formula & case & method & remark & ionization energy [eV] \\
\hline
Ga1 Te1 & isolated sheet, +1.5% in-plane biaxial strain & DFT-LDA & - & 5.46 \\
S2 Se4 Sn3 & isolated sheet & DFT (PBEsol) & - & 6.19 \\
Bi1 Sb5 Se9 & isolated sheet & WC & - & 5.55 \\
MoSSe & sheet & DFT-LDA & doubtful & 6.20 \\
C1 Ge1 & isolated sheet, uniaxial Δa/a0 = +1.6%, with a the shortest lattice vector & DFT (PBEsol) & - & 4.94 \\
Bi2 Ge1 Te4 & isolated sheet & PW91 & doubtful & 4.71 \\
GeSc2Te4 & sheet, +0.8% uniaxial strain along a shortest lattice vector & hybrid DFT (HSE06) & - & 5.52 \\
Sn2S3Se & sheet & HSE06@PBE & doubtful & 6.30 \\
Al4 S2 Se1 Te1 & isolated sheet & r2SCAN+D3(BJ) & doubtful & 5.60 \\
Pt1 S1 Se5 Sn2 & isolated sheet, +1.5% in-plane biaxial strain & DFT (PBEsol) & doubtful & 5.82 \\
Hf1 Se6 Ti1 Zr1 & isolated sheet, +0.75% in-plane biaxial strain & WC & - & 5.41 \\
SnGeSeTe & sheet, +3% uniaxial strain along a shortest lattice vector & DFT-LDA & doubtful & 5.12 \\
S3 Sb2 & isolated sheet, -2% in-plane biaxial strain & BLYP+D3 & - & 5.85 \\
Ge2 S1 Se1 & isolated sheet, +1.2% in-plane biaxial strain & DFT (r2SCAN) & - & 4.68 \\
Pd1 Te2 & isolated sheet & LDA+SOC & - & 5.36 \\
Bi1 Sb3 Se2 Te4 & isolated sheet & DFT-LDA & - & 5.38 \\
Ga3 S1 Se1 Te1 & isolated sheet, +0.75% in-plane biaxial strain & DFT-LDA & - & 5.85 \\
Hf1 Pt1 S2 Se2 & isolated sheet, +1.6% in-plane biaxial strain & SCAN & doubtful & 6.11 \\
Bi2 Ge1 S1 Te3 & isolated sheet, in-plane uniaxial ε = +4.5%, ⊥ shortest lattice translation, other dimensions kept constant & DFT-LDA & doubtful: the k-points may have missed a band edge, or a crossing of bands & 5.61 \\
BiSbSe2Te & sheet & HSE06@PBE & - & 5.92 \\
S1 Sn1 & isolated sheet, lattice parameters set to SnSe values & DFT (r2SCAN) & - & 5.18 \\
Pt1 Se4 Sn1 & isolated sheet, -1.5% in-plane biaxial strain & DFT (r2SCAN) & - & 5.72 \\
C1 Ge2 O2 & isolated sheet, -1.5% in-plane biaxial strain & PBE+D3(BJ) & - & 7.55 \\
Mo1 Se4 W1 & isolated sheet & DFT (PBE) & - & 5.21 \\